## a-InGaZnO4 cooled at a rate of 270 × 10¹² K/s, Zn atom (neighbours O at 1.93, 2.00 and 2.04 Å; H at 1.69 Å; nearest metal Zn at 2.83 Å; 1.64 Å from the defect) at an O vacancy holding one H (charge +1; as H on metal; the missing O was bonded to 1 In, 1 Ga and 2 Zn; nearest metals Zn at 1.6 Å, In at 2.2 Å, Zn at 2.6 Å, Ga at 3.1 Å and In at 3.4 Å)
HSE06 on r²SCAN geometries results
remark: such values missed their lab check; a learned potential made the glass; includes a lasting rearrangement of the glass; the sign means little, as η is near 1
QCC C_Q for Zn-67: 14.1 MHz
EFG asymmetry parameter η: 0.99